First-principles data

FePd2Pt (space group Fmmm), no spin by r2SCAN -> electronic density of states near the Fermi level (within about 0.4 eV) 1.766 states/eV per atom
FeAl3Co4 (space group P4/mmm, no. 123), +3% biaxial strain in the (100) plane by PBE -> volume per atom 12.0 Å3/atom
MoFe2Al (space group I4/mmm), -4.5% biaxial strain in the (001) plane by SevenNet-l3i5 (machine-learned potential) (remark: doubtful) -> energy relative to the unstrained structure 14.67 meV/atom, average in-plane stress (tensile positive) -2.203 GPa
Zn7S4Se3 (space group R3m), R3m order with 43% unlike pairs by LDA -> formation energy from the elements -0.82 eV atom⁻¹
InLuO2Se (space group P2/m, no. 10), at 10 GPa by MACE-MPA-0 (machine-learned potential) -> volume per atom 16.8 Å3/atom
CdZnSc4O8 (space group F-43m) by MACE-MPA-0+D3(BJ) (machine-learned potential) -> polycrystalline longitudinal elastic wave velocity v_l 7.141 km s⁻¹, transverse wave speed c_T in a polycrystalline solid 3.581 km s⁻¹, Debye temperature from elastic wave velocities 515.1 K
K4InTaCl12 (space group R-3m), +3% biaxial strain in the (0001) plane by PBEsol (remark: doubtful) -> m_e* 2.10 m₀
NbTaSe5 (space group Pm, no. 6) by MACE-MPA-0 (machine-learned potential) -> volume per atom 28.3 Å3/atom
CuBaTeF (space group P4/nmm, no. 129) by PBE+D3(BJ) -> volume per atom 22.6 Å3/atom
Gd9W3MoP (space group P63/mmc) by PBE+U -> lattice parameter a 9.428 Å, lattice parameter c 9.345 Å
Mo3NbS6Se2 (space group Pm, no. 6) by r2SCAN+D3(BJ) (remark: doubtful) -> electronic density of states near the Fermi level (within about 0.4 eV) 0.244 states/eV per atom
SnGeHf2O6, sheet, +0.5% biaxial strain in its plane by r2SCAN -> computed E_g 3.57 eV
Pr3BePSe4 (space group P-43m, no. 215), at 2 GPa by PBEsol -> volume per atom 25.6 Å3/atom
copper(I) arsenide (space group Pm-3m, no. 221) by PET-OMAD-S (machine-learned potential) -> bulk modulus B 125 GPa
Mg2SeSO8 (space group Amm2, no. 38) by PBEsol -> density ρ 3.408 g/cm3, mean nearest-neighbour distance 1.644 Å, lattice parameter a 6.538 Å, length of lattice vector b 5.328 Å, lattice parameter c 8.047 Å, mean bond length between the Mg site and its 6 nearest neighbours 2.109 Å
Nb2LiKS6 (space group R32, no. 155) by TPSS -> computed E_g 0.00 eV